Calculated properties

r2SCAN+rVV10//rev-vdW-DF2 predicts that the reaction HfCp2Cl* → HfCp2* + Cl* on Hf/N-terminated HfN(100) (remark: this method puts whole depositions too far uphill) has a reaction energy for separately adsorbed reactants and products of 0.07 eV.

optB88-vdW//rev-vdW-DF2 gives CH₃CH₂I* dissociation to CH₃CHI* + H* on Cl/Mo(110) with 8.9 Cl atoms/nm² (A = 1.12 nm²) (remark: not checked against measurements; the layer rearranges into a higher form than its reference, and a lower one may exist) a reaction energy for separately adsorbed reactants and products of 1.56 eV.

rev-vdW-DF2 predicts that the reaction Hf(N(CH3)2)(Cp)* → Hf(N(CH3)2)* + (Cp)* on Si-terminated HfSi(210) (axes b < c < a) (remark: this method puts whole depositions too far uphill) has a reaction energy for separately adsorbed reactants and products of 1.44 eV.

r2SCAN+rVV10//rev-vdW-DF2 gives the reaction acac* → CH₃C(O)CC(CH₃)O* + H* on Co/Si-terminated CoSi₂(110) (acac: acetylacetonate) (remark: not checked against measurements; the surface itself rearranges) a reaction energy for separately adsorbed reactants and products of 0.15 eV.

r2SCAN+rVV10 gives the etch step *AlF2 + *N + HF(g) + H2O(g) → *AlF2-F + *N-H + H2O(g) (HF splitting its H-F bond over AlF2 and N, with H2O as the proton's relay) on AlN(0001) partially F-terminated (0.75 F per top Al) (in-plane cell area of 1.00 nm²) (remark: not checked against measurements; other bonds change too; the polar slab has an unscreened field; the product isn't quite the equation's) a ΔE_rxn with reactants and products at infinite separation of -0.47 eV, an E(adsorbed products) − E(separated reactants) of -2.96 eV and a desorption energy of the gas-phase product of 2.49 eV.

RPBE//rev-vdW-DF2 predicts that the reaction SiH3CH3* → CH3* + SiH3* on Si-terminated NbSi2(10-12) precovered with 7.8 CH3 per nm² (A = 1.53 nm²) (remark: not checked against measurements; the surface itself rearranges; the layer rearranges into a higher form than its reference, and a lower one may exist; may include a further rebuilding of the surface) has a reaction energy for separately adsorbed reactants and products of 1.20 eV.

rev-vdW-DF2 on r2SCAN+rVV10 geometries gives the reaction W-O + NH3 → W-NH2 + H-O of one molecule with one W-O bond in amorphous WO3 (at one 1.7 Å bond picked as typical, with the attacked W bonded to 5 O, and the leaving O to 1 W) (remark: the same calculation in r2SCAN+rVV10 missed its lab check on reaction energies; a learned potential made the glass; its cells are open ones, with large voids; the search is unsure in glasses with a metal; the attacked bond doesn't fully break) a ΔE_r with respect to the isolated gas molecule and the empty glass host (exothermic if < 0) of -0.35 eV.

PBE0-D3(BJ) on r2SCAN+rVV10 geometries gives the reaction Al-O + NH3 → Al-NH2 + H-O of one molecule with one Al-O bond in amorphous Al3O3N (at one 1.77 Å bond picked as typical, with the attacked Al bonded to 3 O and 1 N, and the leaving O to 3 Al at angles of 112° and 114° to the bond) (remark: the same calculation in r2SCAN+rVV10 missed its lab check on reaction energies; a learned potential made the glass; other bonds change too; the search is unsure in glasses with a metal; the attacked bond doesn't fully break) a ΔE_r with respect to the isolated gas molecule and the empty glass host (exothermic if < 0) of 1.96 eV.

r2SCAN+rVV10 predicts that the reaction Mg-O + HF → Mg-F + H-O of one molecule with one Mg-O bond in MgAl₂O₄ with an amorphous structure (at one 2.12 Å Mg–O bond chosen for a low-energy product, with the attacked Mg bonded to 5 O and the leaving O bonded to 1 Al and 3 Mg at 83°, 88° and 128° to the bond) (remark: this method missed its lab check on reaction energies; a learned potential made the glass; other bonds change too; the search is unsure in glasses with a metal; the molecule falls apart with no barrier; the attacked bond doesn't fully break; includes a lasting rearrangement of the glass) has a ΔE_r with respect to the isolated gas molecule and the empty glass host (exothermic if < 0) of -1.93 eV.

r2SCAN+rVV10//rev-vdW-DF2 predicts that dissociation of adsorbed CHCHC into adsorbed CHC and CH on Al/Cu-terminated η2-CuAl(001) (axis setting b < c < a) (remark: not checked against measurements) has a reaction energy for separately adsorbed reactants and products of 0.40 eV.

r2SCAN+rVV10//rev-vdW-DF2 predicts that the reaction AlH(CH3)2* + RuCl2(CO)3* → AlH(CH3)2Cl* + RuCl(CO)3* on Al/Ru-terminated RuAl(110) (remark: this method puts whole depositions too far uphill; the slab's lower magnetic state isn't used) has a reaction energy for separately adsorbed reactants and products of -0.34 eV.

r2SCAN+rVV10 predicts that the reaction Si-C + HBr → Si-Br + H-C of one molecule with one Si-C bond in a-SiC:H (42 at.% H, Si₄₀C₄₄H₆₀) (lowest-lying among such bonds considered) (remark: this method missed its lab check on reaction energies; the glass is a bond-switching model) has a ΔE_r with respect to the isolated gas molecule and the empty glass host (exothermic if < 0) of -1.53 eV.

PBE0-D3(BJ) on r2SCAN+rVV10 geometries gives the reaction La-O + HF → La-F + H-O of one molecule with one La-O bond in La₂Hf₂O₇ with an amorphous structure (at a representative 2.58 Å La–O bond, with the attacked La coordinated by 9 O, and the leaving O by 2 Hf and 2 La at 92°, 98° and 140° to that bond) (remark: the same calculation in r2SCAN+rVV10 missed its lab check on reaction energies; a learned potential made the glass; other bonds change too; the search is unsure in glasses with a metal; the molecule falls apart with no barrier; the attacked bond doesn't fully break) a ΔE_r with respect to the isolated gas molecule and the empty glass host (exothermic if < 0) of -0.81 eV.

RPBE//rev-vdW-DF2 gives the reaction H₂* → 2 H* on I-precovered (2.9 nm⁻²), Al-terminated Al₃Ta(110) (A = 1.4 nm²) (remark: not checked against measurements) a reaction energy for separately adsorbed reactants and products of -0.45 eV.

optB88-vdW//rev-vdW-DF2 gives the Ti(CH₃)Cl₃* + H* -> TiCl₃* + CH₄* step on the Al-terminated Al₃Ti(110) slab (remark: this method puts whole depositions too far uphill) a reaction energy for separately adsorbed reactants and products of -0.13 eV.

r2SCAN+rVV10//rev-vdW-DF2 predicts that CH₃CH₂C_ads → CH₃CHC_ads + H_ads on silicon-terminated Mo₅Si₃(110) (remark: not checked against measurements) has a reaction energy for separately adsorbed reactants and products of -0.03 eV.